Simulation summary

Within HSE06 ΔSCF on r2SCAN geometries, an O atom (of a hydroxyl; neighbours Zn at 2.01 Å (which has 5 O), In at 2.25 Å (4 O); H at 0.981 Å; 0.98 Å from the defect) at interstitial H (charge -1; as a hydroxyl; nearest metals Zn at 2.4 Å, Zn at 2.4 Å, Zn at 2.6 Å, In at 2.9 Å and In at 3.0 Å) in amorphous In-Ga-Zn oxide (In:Ga:Zn = 2:1:2) (remark: a learned potential made the glass; it may ionize in a larger cell; metals trap two of the electrons, and in HSE06 such forms are almost never as stable as charge +1; includes a lasting rearrangement of the glass; without the cell's charged background, about 0.2 eV higher per unit of positive charge) is found to have a XPS chemical shift ΔEb of the O 1s level relative to its mean in the defect-free film of -0.11 eV.
Bis(tert-butylimido)bis(dimethylamido)molybdenum adsorbed on methylated a-SiO2 (SiOCH model) with 2.8 Si-CH3 and 1.4 OH per nm² (cell footprint 1.45 nm², gas pressure set to 10 Pa) was studied in transition-state theory on optB88-vdW//r2SCAN+rVV10 (remark: not checked against measurements; one patch of a glass that a learned potential made; the slab may have a lower form), where its log10 θ_mol,eq (fractional, non-reactive) at 250 °C equals -4.2.
an interstitial O2 molecule in a-GaZnO with Ga:Zn = 2:1 (site: beside a void, species at charge 0: triplet O2, metal bonds: Zn at 2.34 Å for one O, none for the other O) was studied in HSE06 (relaxed in HSE06) (remark: a learned potential made the glass; not checked against measurements, and a related check on crystals missed; one site in one model), where its E_CBM - E(-/2-) equals 0.70 eV.
Within RPBE//rev-vdW-DF2, decomposition of adsorbed AlH(CH2CHCH2) to adsorbed AlH and adsorbed CH2CHCH2 on Al/Ni-terminated NiAl(110) is found to have a reaction barrier measured from the adsorbed reactant of 1.10 eV.